Simulation summary

sinoite (Si2N2O), substitutional Ti impurity at the Si site (TiSi), charge -1, spin 1/2, about C1 symmetry by r²SCAN on HSE06 geometries => sum of N atomic spin populations 0.07 electrons, sum of O atomic spin populations 0.02 electrons, sum of Si atomic spin populations 0.05 electrons, sum of Ti atomic spin populations 0.86 electrons